First-principles data

formula & symmetry & theory & result \\
\hline
orthorhombic Cu$_{2}$ZnPbS$_{2}$Se$_{2}$ & No. 42 & r2SCAN+rVV10 & electronic density of states near the Fermi level (within about 0.2 eV) 0.283 states/eV per atom \\
trigonal Ta$_{3}$Nb$_{2}$CrC$_{6}$ & No. 156 & PET-OMat-S (machine-learned potential) & lowest zone-center optical phonon frequency (negative if imaginary) 67.69 cm⁻¹ \\